DFT results

PBE run on IrPtSi2 (space group Pmc21), on the lattice of IrNiSi2 finished: mean distance to the nearest neighbour = 2.371 Å, mean distance from the Pt site to its 10 nearest neighbours = 2.603 Å
PBE run on orthorhombic InGaPAs (space group Pmm2), +2.4% uniaxial deformation along [010], cell otherwise fixed finished: mean distance to the nearest neighbour = 2.505 Å, shortest distance from As to its first shell of neighbours = 2.529 Å, longest distance from As to its first shell of neighbours = 2.647 Å
PBE run on orthorhombic ZrWGe2 (space group Immm), fixed ZrTaGe2 cell finished: mean distance to the nearest neighbour = 2.684 Å, mean distance from the W site to its 4 nearest neighbours = 2.661 Å
r²SCAN run on orthorhombic ordered Ta0.5Nb0.5O2 (space group Pmmm), +2.4% uniaxial deformation along [010], cell otherwise fixed finished: mean distance to the nearest neighbour = 2.027 Å, shortest distance from Ta to its first shell of neighbours = 1.981 Å, longest distance from Ta to its first shell of neighbours = 2.111 Å
PBE run on cubic NiO2 (space group Fd-3m), -3% biaxial strain parallel to (001), zero out-of-plane strain finished: mean distance to the nearest neighbour = 1.866 Å, shortest distance from O to its first shell of neighbours = 1.866 Å, longest distance from O to its first shell of neighbours = 1.876 Å
PBE+D3(BJ) run on trigonal ordered VS0.5Se1.5 (space group P3m1), fixed W2SSe3 cell finished: mean distance to the nearest neighbour = 2.437 Å, mean distance from the V site to its 6 nearest neighbours = 2.452 Å
PBEsol run on Ga2NAs (space group Cm), on the lattice of Ga2NP finished: mean distance to the nearest neighbour = 2.046 Å, mean distance from the As site to its 4 nearest neighbours = 2.358 Å
PBEsol run on CoPdPt2Ge2Si2 (space group I4mm), +1.5% biaxial strain in the (001) plane, other dimensions held finished: mean distance to the nearest neighbour = 2.419 Å, shortest distance from Co to its first shell of neighbours = 2.295 Å, longest distance from Co to its first shell of neighbours = 2.541 Å
PBE run on monoclinic Hf5C2N3 (space group C2/m), -4.5% biaxial strain parallel to (001), zero out-of-plane strain finished: mean distance to the nearest neighbour = 2.194 Å, shortest distance from C to its first shell of neighbours = 2.189 Å, longest distance from C to its first shell of neighbours = 2.268 Å
PBEsol run on hexagonal CsCdBr3, +1% uniaxial deformation along [0001], cell otherwise fixed finished: mean distance to the nearest neighbour = 2.980 Å, shortest distance from Cd to its first shell of neighbours = 2.772 Å, longest distance from Cd to its first shell of neighbours = 2.772 Å
PBE run on trigonal Ca2NH (space group P-3m1), [11-20], [1-100] shear strain component = +1.5% finished: mean distance to the nearest neighbour = 2.468 Å, shortest distance from H to its first shell of neighbours = 2.707 Å, longest distance from H to its first shell of neighbours = 2.728 Å
r²SCAN run on SrCaAsI (space group Pmm2), +1% biaxial strain in the (001) plane, other dimensions held finished: mean distance to the nearest neighbour = 2.965 Å, shortest distance from Ca to its first shell of neighbours = 2.809 Å, longest distance from Ca to its first shell of neighbours = 2.809 Å